First-principles data

Formula & Space group & System & Method & Remark & Result \\
\hline
NiIrScY & F4̄3m & (110) surface, slab thickness = 11.6 Å & HSE06 & doubtful: it includes the strain energy of another functional's geometry & surface energy 1.34 J/m2 \\
GaIn₂Mg & I4̄m2 & - & r²SCAN & - & formation energy -0.02 eV/atom \\
TiS₂ (titanium disulfide) & - & 2D sheet & LDA & doubtful & work function 5.91 eV \\
Al₆As₅Sb & R3 & neutral antimony self-interstitial, relative to the pure elements, supercell of 48 atoms & optB86b-vdW & doubtful: it includes the strain energy of another functional's geometry & formation energy 3.59 eV \\
Al₃PtY₃Si₂ & P6̄2m & neutral vacant yttrium site, supercell of 27 atoms & r²SCAN & - & density of states within about 0.4 eV of the Fermi level 0.314 states/eV per atom \\
Ga₂In₅As₃Sb₄ & Cm & neutral antimony antisite on the indium site (site 5 of 5), supercell of 42 atoms & PBEsol & doubtful: the moment doesn't fit the electron count, so bands are partly filled on this k-mesh & computed gap between filled and empty levels 0.000 eV \\
Zr₂Se & P6₃/mmc & (112̄0) surface, slab thickness = 6.9 Å & r²SCAN & - & computed band gap 0.00 eV \\
Nb5W4Al & P4/mmm & (101) surface, 12.7 Å film & r²SCAN & - & mean distance to the nearest neighbour 2.713 Å; distance between the film's outermost nuclei 12.11 Å; shortest distance between two atoms 2.568 Å \\
CoIr₂Mn & I4̄m2 & - & PBEsol & - & volume 12.4 Å³/atom \\
Cu₂Ag₇ & C2/m & (100) surface, slab thickness = 4.3 Å & r²SCAN & - & mean distance to the nearest neighbour 2.660 Å; distance between the film's outermost nuclei 3.538 Å; shortest distance between two atoms 2.419 Å \\
NiY₆Br₁₀ & P1̄ & (010) surface, slab thickness = 8.1 Å & MS-B86bl & doubtful: it includes the strain energy of another functional's geometry & surface energy 0.03 J/m2 \\
Ag₂Mg₁₃ & P1̄ & gold atom occupying a silver lattice site, 1 of 6 replaced & PBEsol & - & density of states within about 0.4 eV of the Fermi level 0.350 states/eV per atom \\
CuCo₂Ti₃ & P4/mmm & (110) surface, slab thickness = 4.2 Å & SOGGA & - & work function 4.10 eV \\
SbAt3 & R-3 & sheet, 1 layer & HSE06+D3(BJ) & - & electron affinity 4.00 eV \\
In₄PAs₂Sb & P4̄m2 & neutral antimony self-interstitial, supercell of 32 atoms & r²SCAN & - & largest shift of a host atom 2.368 Å \\
monoclinic potassium lutetium tungstate & - & neutral vacant oxygen site (site 2 of 4), supercell of 24 atoms & HSE06 & - & computed widest gap near the Fermi level 2.639 eV; computed gap between filled and empty levels 1.667 eV; net spin moment of the cell 2 μB; largest spin moment on one atom 0.682 μB \\
Sc₂C (discandium carbide) & P3̄m1 & magnesium atom occupying a scandium lattice site, 1 of 18 replaced & r²SCAN+SOC & - & substitution energy 0.97 eV \\
YInO3 & P63cm & - & SevenNet-0 (machine-learned potential) & - & formation energy -2.61 eV/atom \\
NiPS & Pca2₁ & (100) surface, slab thickness = 10.9 Å & HSE06 & - & computed band gap 0.00 eV \\
BiCuCa & P4/nmm & - & HSE12s & - & computed band gap 0.00 eV \\
NiAs-type CoS & P63/mmc & (10-10) surface, 11.4 Å film & PET-OMAD-S (machine-learned potential) & - & surface energy 0.56 J/m2 \\
AuAgMg₂O₄ & Cmmm & - & SevenNet-0 (machine-learned potential) & - & shear modulus (Hill average) 34.35 GPa; Young's modulus (Hill average) 92.58 GPa; highest zone-centre vibration of the computed cell 575.6 cm⁻¹; energy of mixing from MgAgO2 and MgAuO2 in the Cmmm structure 19.97 meV/atom; Poisson's ratio (Hill average) 0.348; longitudinal speed of sound in a polycrystal 4.603 km/s \\
PtSe & P4₂/m & (101) surface, slab thickness = 9.6 Å & r²SCAN & - & ionization potential 5.47 eV \\
Sn₄Au₃AgSb₄ & P4̄3m & - & AM05 & - & computed band gap 0.00 eV \\
Sn₂ZnY & - & (100) slab, thickness t ≈ 9 Å & r²SCAN & - & work function 3.90 eV \\
Al₅PdY₃ & P6̄2m & - & PBEsol & without LO-TO splitting & highest zone-center phonon 316 cm-1 \\
hexagonal niobium diboride & - & palladium atom occupying a niobium lattice site, 1 of 8 replaced & PBEsol & - & density of states within about 0.4 eV of the Fermi level 0.308 states/eV per atom \\
Ca2PdAu & Fm-3m & (110) surface, 10.0 Å film & BEEF-vdW & - & work function 3.02 eV \\
Au2InSn & R3m & (11-20) surface, 4.0 Å film & r²SCAN & doubtful: it includes the strain energy of another functional's geometry & surface energy 0.60 J/m2 \\
Al₅W & P6₃22 & ruthenium atom occupying a tungsten lattice site, 1 of 6 replaced & WC & - & density of states within about 0.4 eV of the Fermi level 0.226 states/eV per atom \\
Co₅Ru₂ & - & (0001) slab, ~14 Å slab cut parallel to {111} of the cubic parent structure, with Ir occupying the outermost Ru sites & PBEsol+DMFT & - & largest lasting moment of a d shell in the paramagnet 0.802 μB; largest instantaneous moment of a d shell 1.636 μB; mass enhancement of the quasiparticles 1.995 \\
YCu4 & I4/mmm & (001) surface, 6.7 Å film & r²SCAN & - & work function 3.51 eV \\